hybrid DFT (HSE06) predicts that a slab cut parallel to the (100) plane of CaCuAl (approximately 14 Å thick, indexed in the ordered unit cell, with Pt on the outermost Cu sites) (remark: doubtful) has a N(E) within ~0.2 eV of EF of 0.423 states/eV per atom.

DFT (r2SCAN) predicts that a (10-10)-oriented surface of CaNi2 (P63/mmc) (film thickness 4.3 Å) (remark: doubtful) has an E_surf of 1.0 J/m2.

DFT-LDA predicts that Ba2CuO3 (Immm) has a N(E) within ~0.4 eV of EF of 0.127 states/eV per atom.

PET-OMat-S (machine-learned potential) predicts that a neutral Zr vacancy in ZrIrPt2 (P4/mmm) (32-atom cell, from the pure elements) has a formation energy of 5.1 eV.